Task: estimate the RPBE//r²SCAN+rVV10 result for the reaction Cd* + 2 F* + H(Me2amd)(g) → Cd vacancy + CdF(Me2amd)(g) + HF(g) (Me2amd = N,N'-dimethylacetamidinate) at a top Cd atom (originally bonded to 7 F) on CdF2(111) surface (periodic surface cell, 1.50 nm² in area) (remark: r2SCAN+rVV10 missed its lab check on which materials etch).
Answer: ΔE_rxn per atom removed (overall reaction) 2.46 eV

Q: What does r²SCAN on r²SCAN+rVV10 geometries give for intact adsorbed dicobalt hexacarbonyl tert-butylacetylene on (101)-oriented α-cristobalite SiO2 with a single-silanol surface concentration of 4.9 × 10¹⁴ cm⁻² (θ = 0.61 nm⁻²)?
A: The adsorbate-induced VL shift vs. the surface before adsorption is -0.05 eV.

Task: estimate the r²SCAN+rVV10 result for bare Rh(111) following oxygen adsorption, 24.1 × 10¹⁴ cm⁻² O added (periodic surface cell, 0.75 nm² in area) (remark: a rebuilt layer, which a real surface needn't reach; r2SCAN+rVV10's magnetism here may be an artefact).
Answer: mean QTAIM (Bader) atomic charge of added O bonded to 3 Rh -0.84 e and mean O-Rh bond length for added oxygen bonded to 3 Rh 1.982 angstrom

Q: What does rev-vdW-DF2 give for the band of the less bonded N-H stretch of hydrogen-bonded NH2 bonded to Hf and Si (one mode per cell) at the reacting site before the step N-HfCl3* + N2H4 → N-HfCl2(NHNH2)* + HCl (earlier: HfCl4 binds at N-H and loses Cl as HCl) on (0001) surface of β-Si3N4 bearing 6.0 NH2 and 6.0 NH per square nanometer (computational cell 1.5 nm² in area) (remark: such values missed their lab check in r2SCAN+rVV10)?
A: The harmonic wavenumber is 3365 1/cm.

Task: estimate the hybrid DFT (HSE06) result for a Si vacancy near the Si2N2O/Si(001) interface (2.1 Å into the Si from interface 2, at a site bonded to 4 Si) (remark: one site in one model; one charge is only metastable; this method missed its lab check).
Answer: vertical CTL (+2 → +1) referenced to the Si VBM 0.10 eV, reorganization energy in the final charge state, q = +2 → +1 0.29 eV and total mass-weighted displacement, +2/+1 2.5 amu^½ Å

Q: What does DFT (r2SCAN) give for an O atom (bonded to 2 Ga and 1 Zn; 3.67 Å from the defect) at interstitial H (charge +1; as a hydroxyl; nearest metals Ga at 2.4 Å, Zn at 2.5 Å, Ga at 2.6 Å, Zn at 3.1 Å and Zn at 3.1 Å) in amorphous gallium-zinc oxide (1:1 Ga:Zn) (remark: not checked against measurements; a learned potential made the glass; includes a lasting rearrangement of the glass; without the cell's charged background, about 0.2 eV higher per unit of positive charge; with the core hole its sign may differ)?
A: The initial-state O 1s binding energy relative to the average for oxygen in the defect-free film is 0.43 eV and the defect-induced initial-state shift in the O 1s binding energy of the same atom is 0.11 eV.

Q: What does rev-vdW-DF2//r²SCAN+rVV10 give for the reaction O-Zr(NMe2)3* + H2O → O-Zr(NMe2)2(OH)* + HNMe2 (co-reactant's ligand exchange; following O-H* + Zr(NMe2)4 → O-Zr(NMe2)3* + HNMe2; the grafted Zr is bonded to two O and one OH of the surface) on amorphous Ta2O5 with 4.7 OH groups per square nanometer (slab model with a 1.27 nm² lateral cell) (remark: r2SCAN+rVV10 missed its lab check on barriers; a higher saddle may lie on the way; one patch of a glass that a learned potential made; the reference surface relaxed to a lower form; the starting fragment isn't quite the equation's)?
A: The activation energy with respect to the adsorbed reactant is 0.81 eV and the TS energy vs. separated reactants is 0.08 eV.

Q: What does DFT (r2SCAN) give for substitutional Ag on the Ge site at the Lomer dislocation core in germanium [#227] (Burgers vector 1/2⟨110⟩, line along ⟨110⟩, glide plane (001), core structure: 5/7 ring, one defect per 16.1 Å of line) (remark: this method missed its lab check in Si; may be much too strong, as the cell's other dislocations add to the shear; the clean dislocation would itself be charged; the crystal between the cell's cores is strongly sheared)?
A: The defect–dislocation binding energy (>0 attractive), Fermi level 12% up the band gap, core charge -1, bulk charge +1 is 1.04 eV.

Q: What does ωB97M-V/SMD//B3LYP-D4 give for the third TS for oxidizing the Si-Sn bond of the SiH2(OH)-SnH3 model of SiGeSn with H2O2 in aqueous solution (3 further explicit waters, etchant at 1 mol/L, multistep oxidation; at this point: Sn-O forms, Si-Sn breaks, O-O breaks and H transfer)?
A: The WBI of the Si–Sn bond to the leaving group is 0.72, the partial charge on the central Si from IAO population analysis is 0.95 e and the IAO atomic charge on the departing Sn atom is 0.38 e.

Task: estimate the BEEF-vdW on rescaled rev-vdW-DF2 geometries result for Pd substituting for one Al atom in the top layer of Al/Ir-terminated IrAl(110) (remark: the same calculation in rev-vdW-DF2 missed its lab check on pure metals).
Answer: reaction energy ΔE for host + Pd(s) → Pd-substituted host + Al(s) 2.06 eV and ΔE_seg (this site minus the equivalent site at 4.4 Å depth) -1.00 eV

Task: estimate the DD-r²SCAN result for Au on Ga's site in zinc-blende GaAs [F-43m] (net spin 1 μB at charge -1 and 0 μB at charge -2) (remark: such barriers missed their lab check, and real ones can be far lower).
Answer: classical electron capture barrier at charge -1 from the configuration coordinate diagram 0.49 eV, activation barrier for capture of an electron at charge -1, Marcus model 0.47 eV and nonradiative hole capture barrier in the Marcus approximation, charge state -2 before capture 0.95 eV

Q: What does PBEsol ΔSCF on r²SCAN+rVV10 geometries give for an N atom (in C3H8HfN; bonded to 2 C and Hf) of the adsorbed product of the step O-H* + (O)2Hf(NEtMe)2* → (O)3Hf(NEtMe)* + HNEtMe (earlier: Hf(NEtMe)4 binds at O-H and loses NEtMe as HNEtMe, then the grafted group loses NEtMe as HNEtMe to another O-H) on hydroxylated m-HfO2(001) slab with 7.6 bridge-bonded OH per nm² of surface (θ = 0.95 nm⁻²) (remark: not checked against measurements; the product may have lower forms)?
A: The XPS chemical shift of N 1s referenced to N bonded to 2 C and one Hf in TEMAHf vapor is -0.07 eV.